Computed values

1. ordered In₀.₅GaAl₀.₅O₃ (Cm, no. 8), under +2.25% shear between [001] and [010]: MACE-MPA-0 (machine-learned potential) energy relative to the unstrained cell 0.697 meV/atom, shear stress 0.849 GPa